- Hf4ZrRh(110) surface [P4/mmm, tetragonal], 6.8 Å thin film: rMS-RPBEl E_vac − EF 3.75 eV
- NiAu(110) surface [P4/nmm, tetragonal], 8.0 Å thin film: r2SCAN meta-GGA E_vac − EF 4.90 eV
- TaNb2 [Cmmm], (010) surface, 13.9 Å film: r2SCAN meta-GGA E_vac − EF 4.69 eV
- CaMgPt2Al, slab model of the (100) surface, approximately 10 Å thick, with Zn on the outermost Al sites: r2SCAN meta-GGA E_vac − EF 3.64 eV
- PdCu2Sn2 [P-6m2], (11-20) surface, 6.6 Å film: HSE06 hybrid DFT E_vac − EF 4.61 eV
- ScZr4N5, slab model of the (110) surface, ~10 Å slab cut parallel to {210} of the cubic parent structure, with P occupying the outermost N sites: rev-vdW-DF2 E_vac − EF 4.68 eV
- BaFeN3(010) surface [C2/m, monoclinic], 6.6 Å thin film: r2SCAN meta-GGA (remark: doubtful: the k-mesh, or the interpolation on it, may be too coarse) E_vac − EF 2.50 eV
- Ta4ZnGaC2(11-20) surface [P-6m2, hexagonal], 6.2 Å thin film: HISS+SOC E_vac − EF 3.75 eV
- SrInP, (100) film, about 7 Å thick (on the ordered crystal's own axes): DFT (PBEsol) E_vac − EF 3.72 eV
- GaAlGe, slab model of the (110) surface, ca. 11 Å thick, in the ordered crystal's own setting, outermost Al sites occupied by Cd: DFT (PBEsol) E_vac − EF 4.19 eV
- ScPd5Ag2(100) surface [I4/mmm, tetragonal], 4.0 Å thin film: DFT (PBEsol) E_vac − EF 4.64 eV
- IrNi(10-10) surface [R-3m, rhombohedral], 4.6 Å thin film: DFT (PBEsol) E_vac − EF 5.25 eV
- FeSbSe(010) surface [P2_1/c, monoclinic], 9.0 Å thin film: WC E_vac − EF 4.57 eV
- MgIn2(010) surface [Cm, monoclinic], 10.0 Å thin film: WC E_vac − EF 3.52 eV
- iron digermanide, slab model of the (100) surface, approximately 9 Å thick, with Pb on the outermost Ge sites: r2SCAN meta-GGA (remark: doubtful) E_vac − EF 3.85 eV
- BaBi3 [Pm-3m], (311) surface, 4.6 Å film: HSE06 hybrid DFT (remark: doubtful) E_vac − EF 2.81 eV
- Zr3CoNi2Al3 [P-62m], (10-10) surface, 11.7 Å film: DFT-LDA E_vac − EF 3.95 eV
- BaIrIn2(001) surface [Cmcm, orthorhombic], 16.1 Å thin film: r2SCAN meta-GGA E_vac − EF 3.58 eV
- Au3Sb2(010) surface [Pbam, orthorhombic], 4.2 Å thin film: DFT (PBEsol) (remark: doubtful) E_vac − EF 4.71 eV
- LaSc2Rh9(100) surface [C2/m, monoclinic], 8.4 Å thin film: DFT (PBEsol) E_vac − EF 4.46 eV
- Ti3Mo2Zn, (101) film, about 9 Å thick ({310} on the underlying cubic axes): r2SCAN meta-GGA E_vac − EF 3.36 eV
- NbAsSe5 [P21/m], sheet, 2 layers: rev-vdW-DF2 E_vac − EF 4.89 eV
- TiVAl2(100) surface [I4/mmm, tetragonal], 11.6 Å thin film: DFT (PBEsol) E_vac − EF 4.25 eV
- SrScSb(100) surface [P4/nmm, tetragonal], 6.8 Å thin film: WC E_vac − EF 2.34 eV